Simulation summary

SrCa3Pt2Pd (R3m) (R3m order with 25% unlike pairs) was studied in HSE06 (remark: doubtful: it includes the strain energy of another functional's geometry), where its energy relative to the R3m order with 50% unlike pairs equals 5.584 meV/atom.